1. CsRbI2 [R-3m], (11-20) surface, 5.4 Å film: GGA-PBE E$_{surf}$ 0.12 J/m²
2. BiSbTe$_{3}$ [Cm]: r2SCAN+D3(BJ) (remark: doubtful: the average over energy may be far from the value at the Fermi level itself, and can even change the other way) density of electronic states g(E) within roughly 0.4 eV on either side of the Fermi level 0.055 states/eV per atom
3. Al$_{5}$GaN$_{6}$ [Cm], $\mathrm{Ga_{i}}^{×}$, periodic cell with 36 atoms: r2SCAN meta-GGA (remark: doubtful) calculated largest eigenvalue gap in the neighborhood of the Fermi level 1.260 eV
4. ordered Ge$_{0.5}$Si$_{0.5}$O$_{2}$ [C222$_{1}$], $\mathrm{N_{O}}$ (site 1 of 2), site fraction 1/16: MACE-MPA-0 (machine-learned potential) ΔE$_{sub}$ 4.88 eV
5. ReMoS$_{4}$ [Cc]: r2SCAN+D3(BJ) density of electronic states g(E) within roughly 0.4 eV on either side of the Fermi level 0.474 states/eV per atom
6. BeGePAs(11-20) surface [R3m], thickness t = 9.5 Å: r2SCAN meta-GGA electron affinity 5.01 eV
7. orthorhombic PdSe2 [Pbca], neutral Se-on-Pd antisite, 24-atom cell: optB88-vdW (remark: doubtful: the average over energy may be far from the value at the Fermi level itself, and can even change the other way) density of electronic states g(E) within roughly 0.4 eV on either side of the Fermi level 0.564 states/eV per atom
8. Si2GeSn [P3m1], (11-20) surface, 6.2 Å film, hydrogen-capped: r2SCAN meta-GGA surface formation energy with respect to the bulk and H$_{2}$ molecules 0.201 J/m²